According to r2SCAN ΔSCF on r2SCAN+rVV10 geometries, an N atom (in a molecule with no bond to the surface; bonded to 2 H and N; accepting an H bond from O) of intact adsorbed N2H4 on α-cristobalite SiO2(101) with 2.4 OSiMe3 and 2.4 OH per nm² (coverage 0.61 per nm²) (remark: its lab check passed, but had no case like this; one of several forms of this termination) has a N 1s BE (vs. E_vac of the adsorbate-free surface, one-point calibration to experiment) of 405.00 eV.
According to r2SCAN ΔSCF on r2SCAN+rVV10 geometries, an N atom (bonded to H, C and Si) of intact adsorbed SiH2(NHtBu)2 on amorphous InGaZnO4 with 6.9 OH per nm² (coverage 0.43 per nm²) (remark: its lab check passed, but had no case like this; one small patch, and a learned potential made the glass; the surface is metastable, as it has a lower form; a bond of the surface opens) has a N 1s BE (vs. E_vac of the adsorbate-free surface, one-point calibration to experiment) of 402.45 eV.
At the PBEsol ΔSCF on r2SCAN+rVV10 geometries level, an N atom (bonded to 2 C and Zr, and to Ge of the surface; one of 2 alike) of intact adsorbed ZrCp(NMe2)3 on bare Ge(100) in the p(2×2) buckled-dimer reconstruction (adsorbed at a surface density of 0.78 × 10¹⁴ per cm²) (remark: its lab check passed, but had no case like this) shows a N 1s BE (vs. E_vac of the adsorbate-free surface, one-point calibration to experiment) of 404.18 eV.
According to r2SCAN ΔSCF on r2SCAN+rVV10 geometries, an N atom (bonded to 2 C and Si, and to W of the surface) of intact adsorbed SiMe3(NEt2) on bare (110)-oriented tungsten surface (adsorbed at a surface density of 0.88 × 10¹⁴ per cm²) (remark: its lab check passed, but had no case like this) has a N 1s binding energy (referenced to the Fermi level, calibrated to one measured line) of 399.31 eV.
At the PBEsol ΔSCF on r2SCAN+rVV10 geometries level, an N atom (in C4H12HfN2; bonded to 2 C and Hf, and to Hf of the surface) of the adsorbed product of the step O-H* + O-Hf(NMe2)3* → (O)2Hf(NMe2)2* + HNMe2 (earlier: Hf(NMe2)4 binds at O-H and loses NMe2 as HNMe2) on am-HfO2 with a surface OH concentration of 6.7 per nm² (adsorbed at a surface density of 0.84 × 10¹⁴ per cm²) (remark: its lab check passed, but had no case like this; one small patch, and a learned potential made the glass; the product may have lower forms) shows a N 1s BE (vs. E_vac of the adsorbate-free surface, one-point calibration to experiment) of 402.39 eV.
According to HSE06 ΔSCF on r2SCAN+rVV10 geometries, an N atom (in a molecule with no bond to the surface; bonded to H and 2 Si) of intact adsorbed SiMe3(NHSiMe3) on NH2/NH-terminated a-Si3N4 (4.3 NH2 nm⁻², 4.3 NH nm⁻²) (adsorbed at a surface density of 0.86 × 10¹⁴ per cm²) (remark: its lab check passed, but had no case like this; one small patch, and a learned potential made the glass; the surface is metastable, as it has a lower form) has a N 1s BE (vs. E_vac of the adsorbate-free surface, one-point calibration to experiment) of 401.48 eV and a nitrogen 1s core-electron binding energy shift (ΔCEBE) from the same level in the substrate of 0.40 eV.
According to r2SCAN ΔSCF on r2SCAN+rVV10 geometries, a surface N atom (bonded to H and Si, and to C of the adsorbate; level with the adsorbate-free surface's top heavy atom) beside reacted CF2 (turned into CHF2 (with H from the slab, on N)) on Si(100)-2×1 surface saturated with H–Si–Si–NH2 dimers, all oriented the same way within a row (adsorbed at a surface density of 0.85 × 10¹⁴ per cm²) (remark: other products may be lower) has a N 1s BE (vs. E_vac of the adsorbate-free surface, one-point calibration to experiment) of 403.21 eV.
According to r2SCAN ΔSCF on r2SCAN+rVV10 geometries, an N atom (bonded to 2 C, and to Ti of the surface; one of 2 alike) of intact adsorbed Sn(NMe2)4 on clean C54-TiSi2(001) slab (adsorbed at a surface density of 0.64 × 10¹⁴ per cm²) (remark: its lab check passed, but had no case like this; the thin slab distorts; the surface is metastable, as it has a lower form; partly dissociated, with a bond stretched by over 18%; at best metastable, as a reacted form is lower) has a N 1s binding energy (referenced to the Fermi level, calibrated to one measured line) of 397.99 eV.
According to HSE06 ΔSCF on r2SCAN+rVV10 geometries, an N atom (in C2H6N; bonded to 2 C, and to Sn of the surface) of reacted HfCp(NMe2)3 (split into C9H17HfN2 (on O) and C2H6N (on Sn)) on bare rutile SnO2(110) (coverage 0.78 per nm²) (remark: its lab check passed, but had no case like this; other products may be lower) has a N 1s BE (vs. E_vac of the adsorbate-free surface, one-point calibration to experiment) of 403.65 eV.
According to r2SCAN ΔSCF on r2SCAN+rVV10 geometries, an N atom (in NH2; bonded to 2 H, and to 2 Pt of the surface) of the adsorbed product of the step NH3 → NH2* + H* (NH3 dissociates at a bond to H) on bare (111)-oriented platinum surface (adsorbed at a surface density of 0.94 × 10¹⁴ per cm²) (remark: the program warned about the relaxation's electronic state; the product may have lower forms) has a N 1s binding energy (referenced to the Fermi level, calibrated to one measured line) of 398.32 eV.
At the PBEsol ΔSCF on r2SCAN+rVV10 geometries level, an N atom (in C5H16NSi, which has no bond to the surface; bonded to H, 2 C and Si; donating an H bond to O) of reacted SiMe3(NMe2) (turned into C5H16NSi (with H from the slab, with no bond to the surface)) on am-Ta2O5 with a surface OH concentration of 4.7 per nm² (adsorbed at a surface density of 0.79 × 10¹⁴ per cm²) (remark: its lab check passed, but had no case like this; one small patch, and a learned potential made the glass; the surface is metastable, as it has a lower form; other products may be lower) shows a N 1s BE (vs. E_vac of the adsorbate-free surface, one-point calibration to experiment) of 405.85 eV.
According to r2SCAN ΔSCF on r2SCAN+rVV10 geometries, an N atom (in C2H6N; bonded to 2 C, and to Si and Ni of the surface) of reacted Ta(NMe2)5 (split into C8H24N4Ta (on Ni and Si) and C2H6N (on Ni and Si)) on clean NiSi(010) (Pnma setting, b the shortest axis) (adsorbed at a surface density of 0.44 × 10¹⁴ per cm²) (remark: its lab check passed, but had no case like this; the thin slab distorts; the surface is metastable, as it has a lower form; other products may be lower) has a N 1s binding energy (referenced to the Fermi level, calibrated to one measured line) of 398.91 eV.